compound & case & method & remark & ε$_{xx}$^∞ (x ⊥ c) & high-frequency dielectric constant parallel to the c axis \\
\hline
wurtzite AlN containing 16.7 at.% gallium relative to total cations & 0 GPa, Al$_{40}$Ga$_{8}$N$_{48}$ quasirandom supercell, single configuration & LDA & the same calculation in r2SCAN+rVV10 missed its lab check & 4.63 & 4.83 \\
wurtzite GaN containing 33.3 at.% indium relative to total cations & (0001) film, -2% epitaxial strain, one Ga$_{32}$In$_{16}$N$_{48}$ SQS supercell & GGA-PBEsol & the same calculation in r2SCAN+rVV10 missed its lab check & 6.68 & 7.04 \\
Ca-Ge co-doped wurtzite AlN with 16.7% Ca and 16.7% Ge on the cation sites & 0 GPa, Al$_{32}$Ca$_{8}$Ge$_{8}$N$_{48}$ quasirandom supercell, single configuration & LDA & the same calculation in r2SCAN+rVV10 missed its lab check & 5.04 & 5.18 \\
wurtzite AlN containing 4.17 at.% ytterbium relative to total cations & 0 GPa, Al$_{46}$Yb$_{2}$N$_{48}$ quasirandom supercell, single configuration & r²SCAN & the same calculation in r2SCAN+rVV10 missed its lab check & 4.29 & 4.47 \\
wurtzite AlN containing 8.33 at.% boron relative to total cations & 0 GPa, Al$_{44}$B$_{4}$N$_{48}$ quasirandom supercell, single configuration & r²SCAN+rVV10 & this method missed its lab check & 4.27 & 4.45 \\
wurtzite GaN with Y on 8.33% of the cation sites & (0001) film at +2% biaxial strain, one quasi-random Ga44Y4N48 cell & r²SCAN & the same calculation in r2SCAN+rVV10 missed its lab check & 5.74 & 5.75 \\
wurtzite ZnO with Na on 4.17% of the cation sites and compensating vacancies on 2.08% of the O sites & 0 GPa, Zn$_{46}$Na$_{2}$O$_{47}$ quasirandom supercell, single configuration & r²SCAN+rVV10 & this method missed its lab check & 4.36 & 4.39 \\
wurtzite GaN with Mg on 4.17% of the cation sites and Sn on 4.17% of the cation sites & stress-free, one quasi-random Ga44Mg2Sn2N48 cell & GGA-PBEsol & the same calculation in r2SCAN+rVV10 missed its lab check & 5.94 & 6.13 \\
wurtzite ZnO containing 25 at.% cadmium relative to total cations & (0001) film, -1% epitaxial strain, one Zn$_{36}$Cd$_{12}$O$_{48}$ SQS supercell & r²SCAN+rVV10 & this method missed its lab check & 5.05 & 5.12 \\
wurtzite ZnO containing 25 at.% beryllium relative to total cations & (0001) film, -3% epitaxial strain, one Zn$_{36}$Be$_{12}$O$_{48}$ SQS supercell & r²SCAN+rVV10 & this method missed its lab check & 3.83 & 4.03 \\
wurtzite GaN containing 33.3 at.% scandium relative to total cations & (0001) film, -3% epitaxial strain, one Ga$_{32}$Sc$_{16}$N$_{48}$ SQS supercell & r²SCAN & the same calculation in r2SCAN+rVV10 missed its lab check & 5.66 & 5.88 \\
Ga-Gd co-doped wurtzite AlN with 12.5% Ga and 12.5% Gd on the cation sites & 0 GPa, Al$_{36}$Ga$_{6}$Gd$_{6}$N$_{48}$ quasirandom supercell, single configuration & GGA-PBEsol & the same calculation in r2SCAN+rVV10 missed its lab check & 5.29 & 5.44 \\
wurtzite Al$_{0.67}$Sc$_{0.33}$N containing 16.7 at.% gallium relative to total cations & (0001) film, +2% epitaxial strain, one Al$_{24}$Sc$_{16}$Ga$_{8}$N$_{48}$ SQS supercell & LDA & the same calculation in r2SCAN+rVV10 missed its lab check & 5.62 & 5.96 \\
wurtzite GaN containing 33.3 at.% lutetium relative to total cations & 0 GPa, Ga$_{32}$Lu$_{16}$N$_{48}$ quasirandom supercell, single configuration & r²SCAN+rVV10 & this method missed its lab check & 5.81 & 5.95 \\
wurtzite ZnO with Ca on 25% of the cation sites & (0001) film at -1% biaxial strain, one quasi-random Zn36Ca12O48 cell & LDA & the same calculation in r2SCAN+rVV10 missed its lab check & 4.30 & 4.37 \\
wurtzite Al$_{0.67}$Sc$_{0.33}$N containing 8.33 at.% gallium relative to total cations & (0001) film, 0% epitaxial strain, one Al$_{28}$Sc$_{16}$Ga$_{4}$N$_{48}$ SQS supercell & r²SCAN & the same calculation in r2SCAN+rVV10 missed its lab check & 5.04 & 5.28 \\